Calculated properties

PET-MAD (a learned potential) run on Σ11(332) molybdenum grain boundary containing an interstitial oxygen impurity at site 1 finished: mean segregation energy ΔE_seg per point defect = -2.43 eV, grain boundary excess energy = 0.115 J m-2, excess volume V_ex = 0.384 Å
PET-MAD (a learned potential, grain ang: 20, relaxed ang: 15) run on vacancy-containing Σ3(112) Cu grain boundary (large-volume atomic site vacant) finished: mean segregation energy ΔE_seg per point defect = -1.06 eV, grain boundary excess energy = 0.781 J m-2, excess volume V_ex = 0.122 Å
PET-MAD (a learned potential) run on 2-fold supercell of the (10-13) grain boundary in ruthenium with sulfur replacing the host atoms at both the open site and the compact site finished: mean segregation energy ΔE_seg per point defect = -0.0191 eV, excess volume V_ex = 0.772 Å
PET-MAD (a learned potential) run on Σ3(112) grain boundary in Mo with S in hole 1 and O in hole 2 and O in hole 3, in a 4-fold cell finished: mean segregation energy ΔE_seg per point defect = -0.764 eV, excess volume V_ex = 0.602 Å